Simulation summary

| Compound | Symmetry | Case | Method | Remark | Result |
|---|---|---|---|---|---|
| TiN (titanium mononitride) | Fm-3m | open step edge running parallel to [11-2] on Ti-terminated (111) terraces, unreconstructed, one layer high, from the vicinal (375) surface with terraces 7.4 Å wide, second lowest-energy edge termination in PBEsol at midway chemical potentials, whose least coordinated atom is Ti with 2 neighbours, stoichiometric | RPBE on rescaled PBEsol geometries | such dipoles came out smaller than the few measured ones | step dipole moment per repeat unit (positive when it reduces the work function) 1.027 D |
| 4H-SiC | P63mc | P on C's site next to Ti on Si's site, 4H polytype, charge 0, spin 1/2, on the quasi-cubic site of C and the quasi-cubic site of Si, about Cs symmetry, nucleus: P with 3 Si at 2.15 to 2.16 Å and 1 Ti at 2.36 Å, part of the defect, 2.36 Å from the atom with the most spin | HSE06 | not fully relaxed; the isotropic part lacks core polarization | ³¹P HFC Axx (principal value of smallest magnitude) -63.0 MHz; ³¹P hyperfine parameter Ayy (principal value of intermediate magnitude) -65.0 MHz; ³¹P HFC Azz (principal value of largest magnitude) -65.9 MHz |
| conversion of the ring species cyclo[CH(O)CH2CH2CHCHCH2CH2CH]* to cyclo[CCH(O)CH2CH2CHCHCH2CH2]* with release of H* onto Ir(100) | - | - | RPBE//rev-vdW-DF2 | no saddle was found on the path | Ea along the proposed path (from the adsorbed reactant) 0.03 eV |
| a 4-atom W cluster on bare hexagonal La2O3(0001) | - | lowest heaped or upright form | r2SCAN+rVV10 | - | shortest W-W internuclear distance in the cluster 2.44 angstrom; nearest-neighbour distance to surface O 2.02 angstrom; net Bader charge of the cluster 0.37 e; total Hirshfeld spin moment of the cluster 0.4 Bohr magnetons; cluster adhesion energy referenced to the unrelaxed gas-phase cluster in its supported shape (positive means bound) 5.89 eV |
| Ni(tmeda)(CH3)Cl adsorbed on Al-terminated Ni2Al3(10-11) | - | tmeda: tetramethylethylenediamine | rev-vdW-DF2 | this method missed its lab check; a bond is so stretched that an adsorbate may be little more than its pieces | formation energy E_f with respect to solid nickel and gaseous CH4, NH3, HCl and H2 2.29 eV |
| a-HfO2 with OH coverage of 6.7 nm⁻² | - | C atom (in C6H17HfN2O; bonded to 2 H, N and C; 1.1 Å below the adsorbate-free surface's top heavy atom) of the adsorbed product of the step O-Hf(NEtMe)3* + H2O → O-Hf(NEtMe)2(OH)* + HNEtMe (earlier: Hf(NEtMe)4 binds at O-H and loses NEtMe as HNEtMe), coverage 0.84 per nm² | r2SCAN ΔSCF on r2SCAN+rVV10 geometries | its lab check passed, but had no case like this; one small patch, and a learned potential made the glass; the product may have lower forms | C 1s BE (vs. E_vac of the adsorbate-free surface, one-point calibration to experiment) 289.63 eV |
| Al3Pd2 | P-3m1 | vacancy–N defect pair (V_{Al}–N_{i}), vacancy on the 1a Al site | RPBE | not checked against measurements; a lower pair with a displaced host atom isn't counted; only metastable, as the same atoms are lower as a pair | E_f − E_f,min for N sites, Pd-rich limit bounded by zero native defect formation energy 1.82 eV; E_f − E_f,min for N sites, Al-rich limit bounded by zero native defect formation energy 2.96 eV; defect formation energy relative to the lowest-energy N site, with chemical potentials halfway between their extremes 2.23 eV |
| amorphous In-Zn-O with In:Zn = 2:1 | - | O atom (bonded to 4 In; 3.65 Å from the defect) at interstitial H (charge +1; as a hydroxyl; nearest metals Zn at 2.4 Å, In at 2.6 Å, Zn at 2.8 Å, In at 2.9 Å and In at 2.9 Å) | LAK on r2SCAN geometries | such values missed their lab check; a learned potential made the glass | ¹⁷O quadrupole coupling constant (C_Q) -2.68 MHz |
| CH3OH* → CH2OH* + H* step on a η2-CuAl(001) slab with Al/Cu termination, Miller indices referred to axes b < c < a | - | - | optB88-vdW//rev-vdW-DF2 | the same calculation in rev-vdW-DF2 missed its lab check | ETS − EIS, with the adsorbed reactant as initial state 1.54 eV; energy of the activated complex relative to the reactant in the gas phase 0.52 eV |
| β-Si3N4(0001) surface with 6.0 F atoms and 6.0 NH groups per nm² | - | etch step (*N)SiF3 + HCl(g) → *NH + SiClF3(g) (HCl breaking the last Si-N back bond; once the site has reacted with 2 HF), 1.50 nm² cell | HSE06-D3(BJ)//r2SCAN+rVV10 with a CCSD(T) cluster correction | not checked against measurements | energy of adsorption before reaction (negative = favourable) -0.27 eV; reaction energy from separated reactants to separated products -0.20 eV; reaction energy before product desorption (relative to isolated reactants) -0.51 eV; energy required to desorb the volatile reaction product 0.31 eV |
| aqueous-phase Si–O bond cleavage by H2O in a Si(CH3)F2-OSiH3 cluster model of low-k organosilicate glass | - | 3 further explicit waters, in pure water, an alternative to the lowest path found, associative path | PBE0-D3(BJ)/SMD//B3LYP-D4 | this method missed its lab check | ΔG‡(25 °C, largest rise from reactants or any earlier minimum) 72.7 kJ mol⁻¹ |
| SnSSe stacked AbC AcB on a PtSe2 layer, its Se side down and S side up (Se-Sn-S) | - | sites lettered from the bottom, anions in capitals, strained to a common lattice | optB86b-vdW | not checked against measurements; sensitive to the choice of valence shells | interlayer separation measured between the facing planes of atoms 2.945 angstrom |
| surface reaction CH3CH(CH)N_ads → CH3C(CH)N_ads + H_ads on CoSi2(110), Co/Si termination | - | - | rev-vdW-DF2 | - | transition-state C–H bond length for the bond being broken 1.48 angstrom; magnitude of the TS imaginary frequency with the slab atoms held fixed 1101 1/cm; net Bader charge of the adsorbate at the transition state -2.23 e; change in forward activation energy on including zero-point energy -0.19 eV |
| clean mixed-dimer InP(001)-(2×4) surface | - | reaction CCl4(g) → CCl3* + Cl* (dissociative adsorption; CCl3 goes to the P atom and Cl to the In atom) at the two atoms of one dimer (bare In and bare P), 2.77 nm² cell | rev-vdW-DF2//r2SCAN+rVV10 | not checked against measurements | ΔE_ads before reaction (negative if bound) -0.37 eV; energy of the product relative to the separated reactants -2.17 eV |
| amorphous 10:1:1 indium-gallium-zinc oxide | - | In atom (with a share of the trapped electrons; neighbours O at 2.07, 2.15 and 2.34 Å; H at 2.00 Å; nearest metal In at 2.92 Å; 1.66 Å from the defect) at an O vacancy with one H 2.1 Å away (charge -1; as H on metal; the missing O was bonded to 3 In and 1 Zn; the metals nearest to the vacant site are In at 1.6 Å, In at 1.8 Å, Zn at 2.4 Å, In at 2.8 Å and In at 3.5 Å) | r2SCAN ΔSCF | not checked against measurements; a learned potential made the glass; it may ionize in a larger cell; metals trap two of the electrons, and in HSE06 such forms are almost never as stable as charge +1; without the cell's charged background, about 0.2 eV higher per unit of positive charge | In 3d XPS binding energy shift vs. the mean over In atoms in the defect-free film -0.44 eV |
| K_W in a-W4N | - | mean over sites | RPBE on r2SCAN geometries | not checked against measurements; a learned potential made the glass | substitution energy relative to bulk K and bulk W 6.03 eV |